Lu2 P1 Ru1 in Amm2, in the La₂RuP lattice | BEEF-vdW | D(E) averaged from about 0.2 eV below to about 0.2 eV above EF 0.635 states/eV per atom | average vF 3.086 10⁵ m/s
Ag2 Rh1 Ti1 in I4/mmm, pressurized to 1.5 GPa | OFR2 | D(E) averaged from about 0.2 eV below to about 0.2 eV above EF 0.429 states/eV per atom | average vF 3.947 10⁵ m/s
Ru3PtGeSi3 in P4mm | HSE06 | D(E) averaged from about 0.2 eV below to about 0.2 eV above EF 0.244 states/eV per atom
Cd1 Ni4 Sc1 in F4̄3m | N12 | D(E) averaged from about 0.2 eV below to about 0.2 eV above EF 0.686 states/eV per atom
In2 Pd1 Rh1 in Fm3̄m | LDA | D(E) averaged from about 0.2 eV below to about 0.2 eV above EF 0.503 states/eV per atom | average vF 6.815 10⁵ m/s | Voigt–Reuss–Hill shear modulus 28.63 GPa | VRH-averaged elastic modulus E 81.37 GPa | second-order elastic constant C11 177.2 GPa | second-order elastic constant C12 169.2 GPa
Ge1 Hf1 Pd1 in P6̄m2 | r²SCAN | D(E) averaged from about 0.2 eV below to about 0.2 eV above EF 0.335 states/eV per atom | average vF 6.089 10⁵ m/s | free-carrier plasma energy averaged over all directions 4.579 eV | unscreened plasma energy in the basal plane 3.590 eV | bare c-axis plasma frequency ωp,c 6.093 eV | direction-averaged ρλ 15.68 10⁻¹⁶ Ω m²
Ir2 Ta1 V1 in I4̄m2, in the TaCoIr₂ lattice | LDA | D(E) averaged from about 0.2 eV below to about 0.2 eV above EF 0.895 states/eV per atom | average vF 3.498 10⁵ m/s
PtSi3C3Sn in Pm | PBEsol | D(E) averaged from about 0.2 eV below to about 0.2 eV above EF 0.213 states/eV per atom | Voigt–Reuss–Hill shear modulus 48.50 GPa | VRH-averaged elastic modulus E 132.2 GPa | Voigt-Reuss-Hill Poisson ratio ν_VRH 0.362 | vL (polycrystal) 5.817 km/s | transverse acoustic velocity vT in polycrystalline form 2.701 km/s
Ge2 La2 Se1 in R3̄m, pressurized to 8 GPa | r²SCAN+SOC | D(E) averaged from about 0.2 eV below to about 0.2 eV above EF 0.317 states/eV per atom
Y2C electride in R-3m, +3% shear strain between [11-20] and [1-100] | r²SCAN | D(E) averaged from about 0.2 eV below to about 0.2 eV above EF 0.763 states/eV per atom | average vF 2.329 10⁵ m/s | elastic strain energy 3.344 meV atom⁻¹ | τ 1.550 GPa
Cu2 Se3 Sn1 Te1 Zn1 in Cm | WC | D(E) averaged from about 0.2 eV below to about 0.2 eV above EF 0.090 states/eV per atom
Cu1 Ga1 Ni2 in P4/mmm, +4.5% [110]/[001] shear strain | HSE06 | D(E) averaged from about 0.2 eV below to about 0.2 eV above EF 0.219 states/eV per atom | elastic strain energy 8.142 meV atom⁻¹ | τ 5.074 GPa